{"formula": "Si(100)-(2×1):H with one H per dimer atom", "case": "reaction RuCp2 → Ru(C5H5)* + C5H5* (with further changes of bonds, opening one of the surface's Si-Si bonds; RuCp2 = bis(cyclopentadienyl)ruthenium), 1.18 nm² cell", "xc": "rev-vdW-DF2//r2SCAN+rVV10", "remark": "r2SCAN+rVV10 missed its lab check on barriers; a higher saddle may lie on the way; other bonds change too; the saddle covers only part of the step", "activation barrier from the adsorbed state [eV]": 2.36, "apparent barrier (transition state vs. separated reactants) [eV]": 1.83}
{"formula": "H/Si(110) surface, H-covered everywhere but the reaction site", "case": "reaction BH3(g) → BH2* + H* (dissociative adsorption) at two bonded surface atoms (bare Ge and bare Ge), 1.25 nm² cell", "xc": "rev-vdW-DF2//r2SCAN+rVV10", "remark": "r2SCAN+rVV10 missed its lab check on barriers", "activation energy from the adsorbed state [eV]": 0.13, "apparent activation energy (TS relative to the separated reactants) [eV]": -0.92, "reverse activation energy [eV]": 0.32}
{"formula": "hydroxylated m-ZrO2(-111) with 4.5 bridging OH groups per nm²", "case": "reaction O-H* + O-HfCl3* → (O)2HfCl2* + HCl (later ligand exchange; following O-H* + HfCl4 → O-HfCl3* + HCl; the grafted Hf is bonded to two O and one OH of the surface), 1.33 nm² cell", "xc": "HSE06-D3(BJ)//r2SCAN+rVV10", "remark": "r2SCAN+rVV10 missed its lab check on barriers; the saddle may be that of another motion", "E_act [eV]": 1.68, "barrier for the back reaction of the adsorbed products [eV]": 0.05, "overall energy barrier including desorption (largest rise from any state to a later one) [eV]": 2.24}
{"formula": "Mo(110), with half a layer of O in threefold hollows (2×1)", "case": "etch step HCl(g) → Cl (on 3 Mo) + H (on 1 O) (HCl splitting its H-Cl bond, starting over Mo and O), 1.12 nm² cell", "xc": "r2SCAN+rVV10", "remark": "not checked against measurements; no saddle was found; the barrier from the intact adsorbed state is unknown", "forward activation energy, relative to the initial state (IS) [eV]": 0.00}